Simulation summary

With DFT-r2SCAN, we obtain for Na3TiCo2O6 (C2/m) (remark: doubtful: the cell and its end members may not have kept one structure) an energy relative to the composition-weighted average of NaCoO<sub>2</sub> and NaTiO<sub>2</sub> in their R-3m forms of -55.67 meV atom⁻¹.